gas-phase dissociative electron attachment e⁻ + SnMe2Cl2 → SnMeCl2 + CH3⁻; r2SCAN-D4//ωB97X-D3(BJ) (remark: not checked against measurements); thermochemical threshold at 0 K: 2.73 eV